Calculations on MoO₂Cl₂* + Si* → MoO₂Cl* + SiCl* over Mo(110) at an Si precoverage of 16.9 per nm² (surface cell area 1.12 nm²) with RPBE//rev-vdW-DF2 (remark: the clean surface's value is doubtful) yield an ETS(covered) − ETS(clean), both relative to the gas phase of 3.12 eV.
With r²SCAN+rVV10//rev-vdW-DF2, we obtain for the reaction Ru(EtCp)(dmpd)* → Ru(dmpd)* + (EtCp)* on Ru(0001) precovered with 3.8 NH per nm² (1.59 nm² cell, dmpd: 2,4-dimethylpentadienyl) (remark: the same calculation in rev-vdW-DF2 missed its lab check on clean surfaces' barriers; the saddle is mainly another motion than the bond's breaking; the clean surface's value is doubtful) an ETS(covered) − ETS(clean), both relative to the gas phase of 0.91 eV.